First-principles data

β-Si3N4 in P63/m, Pt on Si's site, charge -4, Pt relaxed off the site, no free-carrier scattering, 1e20 defects/cm³, averaged over directions by r2SCAN + T-matrix and Boltzmann transport (remark: this method missed its lab check on dopants that give free carriers; the defect's scattering is probably a little low; this method makes the pure crystal's conductivity far too high) → increase in thermal resistivity at 300 K 18 m K/kW